Simulation summary

Formula  Symmetry  Functional  Result
Eu1 Ni2 O8 V2  R-3  r2SCAN+U  electron density of states mass 11 m_e; effective density of conduction states at 300 K 8.8e+20 per cm³; distance to the next conduction band of its spin 0.22 eV; distance to the conduction bottom of the other spin 0.07 eV; hole density of states mass 36 m_e; effective density of valence states at 300 K 5.4e+21 per cm³
Co1 Gd1 O6 Te1  P-31c  r2SCAN+U  electron density of states mass 9.7 m_e; effective density of conduction states at 300 K 7.5e+20 per cm³; distance to the next conduction band of its spin 0.00 eV; distance to the conduction bottom of the other spin 0.04 eV; hole mass 7.8 m_e; hole density of states mass 14 m_e
Li3 Pa1 S4  P2/c  r2SCAN  electron density of states mass 19 m_e; effective density of conduction states at 300 K 2e+21 per cm³; distance to the next conduction band 0.00 eV; hole mass 1.5 m_e; hole density of states mass 3.6 m_e; effective density of valence states at 300 K 1.7e+20 per cm³
Ca1 F1 Sb1 Zn1  P4/nmm  r2SCAN  electron density of states mass 0.39 m_e; effective density of conduction states at 300 K 6e+18 per cm³; distance to the next conduction band 1.10 eV; hole mass 0.39 m_e; hole density of states mass 5.2 m_e; effective density of valence states at 300 K 3e+20 per cm³
Cs3BiF6  P21/c  r2SCAN  electron density of states mass 5.3 m_e; effective density of conduction states at 300 K 3.1e+20 per cm³; distance to the next conduction band 0.00 eV; hole mass 4.1 m_e; hole density of states mass 7.2 m_e; effective density of valence states at 300 K 4.8e+20 per cm³
F5 Na2 Nb1 O1  Cm  r2SCAN  electron density of states mass 23 m_e; effective density of conduction states at 300 K 2.8e+21 per cm³; distance to the next conduction band 0.94 eV; hole mass 11 m_e; hole density of states mass 15 m_e; effective density of valence states at 300 K 1.5e+21 per cm³
Cu3 Fe1 Na4 O8  R-3m  r2SCAN+U  electron density of states mass 6.3 m_e; effective density of conduction states at 300 K 4e+20 per cm³; distance to the next conduction band of its spin 0.00 eV; hole mass 3.4 m_e; hole density of states mass 6.8 m_e; effective density of valence states at 300 K 4.4e+20 per cm³
C4H17B11  P2_1/m  r2SCAN+rVV10  electron density of states mass 8.8 m_e; effective density of conduction states at 300 K 6.6e+20 per cm³; distance to the next conduction band 0.00 eV; hole mass 2.6 m_e; hole density of states mass 4.0 m_e; effective density of valence states at 300 K 2e+20 per cm³